DFT results

Formula & System & Method & Remark & ²⁹Si principal hyperfine coupling constant (smallest in magnitude) [MHz] & Intermediate-magnitude principal value of the ²⁹Si hyperfine tensor [MHz] & Largest-magnitude principal value of the ²⁹Si hyperfine tensor [MHz] \\
\hline
zincblende Si$_{0.5}$Ge$_{0.5}$ & Hg-on-Si substitution, an ordered alloy, charge -1, spin 1/2, about Cs symmetry, nucleus: Si with 4 Ge at 2.40 Å, 5.97 Å from the atom with the most spin, mean of 2 alike & HSE06 & sensitive to the k-mesh; the isotropic part lacks core polarization & -6.03 & -6.36 & -12.7 \\